First-principles data

compound & space group & case & method & specific surface energy [J/m2] \\
\hline
beta-divanadium nitride(21-31) & P-31m, no. 162 & - & DFT-r2SCAN & 2.9 \\
ZnInPTe(10-17) & R3m, no. 160 & - & DFT-r2SCAN & 0.7 \\
Ti4Nb2GaAlH2 & I4/mmm & (001) surface & DFT-PBEsol & 2.1 \\
wolframite-type indium tantalate(11-1) & - & - & DFT-r2SCAN & 1.1 \\
LaInTe(001) & P4/nmm, no. 129 & - & r2SCAN+rVV10 & 0.6 \\
Ba4Pb2Ti4SnNb4O24 & P-42m & (001) surface & DFT-r2SCAN & 0.9 \\
CaHf(BO3)2 & R-3 & (10-17) surface & DFT-r2SCAN & 0.9 \\
Li4RuGa2(0001) & R-3m, no. 166 & - & DFT-r2SCAN & 0.5 \\